Computed values

| compound | symmetry | method | result |
|---|---|---|---|
| Y₃ZnSn₂ | Pnma | r2SCAN | main component V_zz of the EFG tensor at Zn -1.70 ×10²¹ V/m²; asymmetry parameter of the electric field gradient at Zn 0.86; magnitude of C_Q(Zn) 5.01 MHz; frequency of the uppermost Zn NQR line 1.36 MHz |
| Gd₃ZnAlS₇ | P6₃ | r2SCAN | main component V_zz of the EFG tensor at Gd -10.4 ×10²¹ V/m²; asymmetry parameter of the electric field gradient at Gd 0.16; magnitude of C_Q(Gd) 320 MHz; frequency of the uppermost Gd NQR line 161 MHz; main component V_zz of the EFG tensor at Zn 15.0 ×10²¹ V/m²; asymmetry parameter of the electric field gradient at Zn 0.00 |
| Ti₅NbSb₂ | P4̄m2 | r2SCAN | main component V_zz of the EFG tensor at Nb 2.88 ×10²¹ V/m²; asymmetry parameter of the electric field gradient at Nb 0.00; magnitude of C_Q(Nb) 22.3 MHz; frequency of the uppermost Nb NQR line 3.72 MHz; main component V_zz of the EFG tensor at Sb 0.71 ×10²¹ V/m²; asymmetry parameter of the electric field gradient at Sb 0.89 |
| Sc2V2O7 | C2/m | r2SCAN+U | main component V_zz of the EFG tensor at Sc -2.13 ×10²¹ V/m²; asymmetry parameter of the electric field gradient at Sc 0.85; magnitude of C_Q(Sc) 11.3 MHz; frequency of the uppermost Sc NQR line 2.24 MHz; main component V_zz of the EFG tensor at V -5.31 ×10²¹ V/m²; asymmetry parameter of the electric field gradient at V 0.13 |
| BaGaAl | P4/nmm | r2SCAN | main component V_zz of the EFG tensor at Ba 3.96 ×10²¹ V/m²; asymmetry parameter of the electric field gradient at Ba 0.00; magnitude of C_Q(Ba) 22.6 MHz; frequency of the uppermost Ba NQR line 11.3 MHz; main component V_zz of the EFG tensor at Ga -0.23 ×10²¹ V/m²; asymmetry parameter of the electric field gradient at Ga 0.00 |
| Y4CuS2 | Cmcm | r2SCAN | main component V_zz of the EFG tensor at Cu -4.12 ×10²¹ V/m²; asymmetry parameter of the electric field gradient at Cu 0.26; magnitude of C_Q(Cu) 21.9 MHz; frequency of the uppermost Cu NQR line 11.1 MHz; main component V_zz of the EFG tensor at S -0.24 ×10²¹ V/m²; asymmetry parameter of the electric field gradient at S 0.59 |
| Ti₅Rh₆Al | Immm | r2SCAN | main component V_zz of the EFG tensor at Al -0.51 ×10²¹ V/m²; asymmetry parameter of the electric field gradient at Al 0.36; magnitude of C_Q(Al) 1.81 MHz; frequency of the uppermost Al NQR line 0.529 MHz |
| AgNb(AsO₄)₂ | P3̄m1 | r2SCAN | main component V_zz of the EFG tensor at As -14.1 ×10²¹ V/m²; asymmetry parameter of the electric field gradient at As 0.00; magnitude of C_Q(As) 106 MHz; frequency of the uppermost As NQR line 52.9 MHz |
| SrRuTaO₆ | P312 | r2SCAN | main component V_zz of the EFG tensor at O 5.78 ×10²¹ V/m²; asymmetry parameter of the electric field gradient at O 0.23; magnitude of C_Q(O) 3.58 MHz; frequency of the uppermost O NQR line 1.06 MHz |
| RhSn₂ | Cmce | r2SCAN | main component V_zz of the EFG tensor at Rh -0.82 ×10²¹ V/m²; asymmetry parameter of the electric field gradient at Rh 0.20 |
| Ti₃AuO | Pm3̄m | r2SCAN | main component V_zz of the EFG tensor at Ti -1.05 ×10²¹ V/m²; asymmetry parameter of the electric field gradient at Ti 0.00; magnitude of C_Q(Ti) 6.24 MHz; frequency of the uppermost Ti NQR line 1.34 MHz; main component V_zz of the EFG tensor at Au 0.00 ×10²¹ V/m²; main component V_zz of the EFG tensor at O 0.00 ×10²¹ V/m² |
| 3R-LiTiS₂ | - | r2SCAN | main component V_zz of the EFG tensor at Li 0.00 ×10²¹ V/m²; main component V_zz of the EFG tensor at Ti -1.22 ×10²¹ V/m²; asymmetry parameter of the electric field gradient at Ti 0.00; magnitude of C_Q(Ti) 7.28 MHz; frequency of the uppermost Ti NQR line 1.56 MHz; main component V_zz of the EFG tensor at S -0.50 ×10²¹ V/m² |
| SrY₂Ag₂Al₇ | R3̄m | r2SCAN | main component V_zz of the EFG tensor at Ag -3.91 ×10²¹ V/m²; asymmetry parameter of the electric field gradient at Ag 0.00 |
| Rh₂CuIn | P4/mmm | r2SCAN | main component V_zz of the EFG tensor at Rh 1.11 ×10²¹ V/m²; asymmetry parameter of the electric field gradient at Rh 0.00; main component V_zz of the EFG tensor at Cu 2.21 ×10²¹ V/m²; asymmetry parameter of the electric field gradient at Cu 0.00; magnitude of C_Q(Cu) 11.7 MHz; frequency of the uppermost Cu NQR line 5.87 MHz |
| CaPtAs | I4₁md | r2SCAN | main component V_zz of the EFG tensor at Ca 0.39 ×10²¹ V/m²; asymmetry parameter of the electric field gradient at Ca 0.13; magnitude of C_Q(Ca) 0.386 MHz; frequency of the uppermost Ca NQR line 0.083 MHz; main component V_zz of the EFG tensor at As -3.91 ×10²¹ V/m²; asymmetry parameter of the electric field gradient at As 0.41 |
| ThMgIr4 | F-43m | r2SCAN | main component V_zz of the EFG tensor at Th 0.00 ×10²¹ V/m²; main component V_zz of the EFG tensor at Mg 0.00 ×10²¹ V/m² |
| CaLaRh₂Ga₄ | Amm2 | r2SCAN | main component V_zz of the EFG tensor at Ca -3.36 ×10²¹ V/m²; asymmetry parameter of the electric field gradient at Ca 0.94; magnitude of C_Q(Ca) 3.32 MHz; frequency of the uppermost Ca NQR line 0.644 MHz; main component V_zz of the EFG tensor at La 6.08 ×10²¹ V/m²; asymmetry parameter of the electric field gradient at La 0.41 |
| Ca₄CuP₃ | P6₃/mmc | r2SCAN | main component V_zz of the EFG tensor at Cu 5.92 ×10²¹ V/m²; asymmetry parameter of the electric field gradient at Cu 0.00; magnitude of C_Q(Cu) 31.5 MHz; frequency of the uppermost Cu NQR line 15.7 MHz |
| CrPd₄Cu₃ | P4/mmm | r2SCAN | main component V_zz of the EFG tensor at Cr 1.31 ×10²¹ V/m²; asymmetry parameter of the electric field gradient at Cr 0.03; magnitude of C_Q(Cr) 4.75 MHz; frequency of the uppermost Cr NQR line 2.38 MHz; main component V_zz of the EFG tensor at Pd -3.23 ×10²¹ V/m²; asymmetry parameter of the electric field gradient at Pd 0.43 |
| Sc₈Te | P6̄2m | r2SCAN | main component V_zz of the EFG tensor at Te -17.2 ×10²¹ V/m²; asymmetry parameter of the electric field gradient at Te 0.00 |
| Ca₂AgAl | P4/mmm | r2SCAN | main component V_zz of the EFG tensor at Al 0.79 ×10²¹ V/m²; asymmetry parameter of the electric field gradient at Al 0.00; magnitude of C_Q(Al) 2.80 MHz; frequency of the uppermost Al NQR line 0.839 MHz |
| PbTaS₂ | P6₃/mmc | r2SCAN | main component V_zz of the EFG tensor at S 0.99 ×10²¹ V/m²; asymmetry parameter of the electric field gradient at S 0.00; magnitude of C_Q(S) 1.66 MHz; frequency of the uppermost S NQR line 0.831 MHz |
| La2Ni3As4 | P-4m2 | r2SCAN | main component V_zz of the EFG tensor at La -0.55 ×10²¹ V/m²; asymmetry parameter of the electric field gradient at La 0.78; magnitude of C_Q(La) 2.75 MHz; frequency of the uppermost La NQR line 0.550 MHz |
| Na₃Sr(CO₃)(PO₄) | P2₁ | r2SCAN | main component V_zz of the EFG tensor at Sr -4.30 ×10²¹ V/m²; asymmetry parameter of the electric field gradient at Sr 0.17; magnitude of C_Q(Sr) 31.7 MHz; frequency of the uppermost Sr NQR line 5.27 MHz; main component V_zz of the EFG tensor at C 3.09 ×10²¹ V/m²; asymmetry parameter of the electric field gradient at C 0.13 |